Calculated properties

- Hf3TiAs4 [P3m1], (11-20) surface, 3.7 Å film: SOGGA vacuum work function 4.62 eV